| crystal | symmetry | system | theory | remark | net spin moment of the cell [μB] | largest spin moment on one atom [μB] |
|---|---|---|---|---|---|---|
| Cd2Mg2Se3Te | C2 | point defect Sb_Se (site 2 of 2), 1 in 12 | DFT (LDA) | doubtful | 0.311 | 0.070 |
| Tl2ReCl6 | Fm-3m | Br substituting for Cl, 1 in 24 | TASK | not the ground state | 11.99 | 2.730 |